Computed values

| formula | symmetry | functional | calculated band gap [eV] |
|---|---|---|---|
| BaAgIn4 | Cmcm | r2SCAN meta-GGA | 0.00 |